First-principles data

Crystal, Symmetry, Case, Method, Remark, Result
t-phase HfO₂ (P42/nmc) with 9.38% Ba (cation-site basis) and 4.69% compensating O vacancies (O-site basis), -, "cell and ions relaxed to zero stress, single Hf₂₉Ba₃O₆₁ SQS cell", DFT (PBEsol), "the same calculation in r2SCAN+rVV10 missed its lab check; the tetragonal cell is distorted, and is tetragonal only on average", mean static dielectric constant at fixed strain 31.8; lowest principal static κ at fixed strain 25.2; intermediate principal static dielectric constant (strain-clamped) 30.5; largest principal static dielectric constant at fixed strain 39.5
SiCl/CoSi₂(111) adlayer system with Si termination, -, cell cross-section 1.12 nm^2, RPBE//rev-vdW-DF2, not checked against measurements; lies above a mixture of thinner and denser layers in rev-vdW-DF2, "integral formation energy per adsorbate at 3.6 nm⁻² coverage, vs. SiH₄(g), HCl(g) and H₂(g) -1.09 eV; integral formation energy per adsorbate at 9.0 nm⁻² coverage, vs. SiH₄(g), HCl(g) and H₂(g) -0.66 eV"
gas-phase ion-pair formation e⁻ + Si(nPr)(OMe) → Si(OMe)⁺ + nPr⁻ + e⁻, -, -, B2GP-PLYP-D3(BJ)//ωB97X-D3(BJ), not checked against measurements, thermodynamic energy threshold E_thr at 0 K 9.18 eV
interstitial Rh in amorphous HfO₂, -, "q = +3, midgap Fermi level, mean over the most stable site in each supercell", r2SCAN+rVV10 on r2SCAN geometries, not checked against measurements; a learned potential made the glass; the glass settled further in some cells, dissolution energy relative to bulk Rh 3.26 eV; dissolution energy with respect to a free Rh atom -2.53 eV
the reaction PF2O* → PFO* + F* on Mo(110), -, -, r2SCAN+rVV10//rev-vdW-DF2, the same calculation in rev-vdW-DF2 missed its lab check, activation barrier relative to the adsorbed reactant 0.52 eV
wurtzite GaN, "P6₃mc, hexagonal", "complex of an O dopant on a N site and the Ga vacancy (O_N–V_Ga), charge -1, spin 1/2, about C1 symmetry, nucleus: Ga with 4 N at 1.92 to 1.95 Å, 1.92 Å from the atom with the most spin", DD-PBE0 on HSE06 geometries, -, ⁶⁹Ga quadrupole coupling constant 11.0 MHz; spin density integrated over the atom's Voronoi cell -0.004 electrons
amorphous Si₃N₄ surface with 4.3 NH₂ nm⁻² and 4.3 NH nm⁻², -, "Hf(NO3)4 adsorbed on a full inhibitor layer of acetylacetone (enol) (bound by Hacac + NH2* → C5H7O2* + NH3; 3.4 per nm²), less one molecule per cell,, simulation cell cross-section 1.16 nm²", ωB97M-V//r2SCAN+rVV10, not checked against measurements; one patch of a glass that a learned potential made; the slab has a lower form, "adsorption energy of the intact molecule, negative when bound -1.67 eV"
a-SiO₂ on a-InGaZnO₄ (model 2), -, "O vacancy (charge +2; 0.4 Å into the amorphous SiO2 from the interface; nearest its centre are Si at 2.1 Å, In at 2.4 Å and O at 2.4 Å) in a stack", PBEsol on HSE06 geometries, atoms' shifts narrowly missed their lab check; one small model of the interface; includes a wider rearrangement of the stack, "defect-induced O 1s core-level binding-energy shift without final-state effects, for an individual atom 3.4 Å from the defect centre -0.04 eV; defect-induced O 1s core-level binding-energy shift without final-state effects, for an individual atom 3.6 Å from the defect centre 0.76 eV; defect-induced O 1s core-level binding-energy shift without final-state effects, for an individual atom 3.7 Å from the defect centre 1.46 eV; defect-induced Ga 2p core-level binding-energy shift without final-state effects, for an individual atom 3.7 Å from the defect centre 0.44 eV; defect-induced Zn 2p core-level binding-energy shift without final-state effects, for an individual atom 3.7 Å from the defect centre 0.65 eV; defect-induced In 3d core-level binding-energy shift without final-state effects, for an individual atom 4.8 Å from the defect centre 0.21 eV"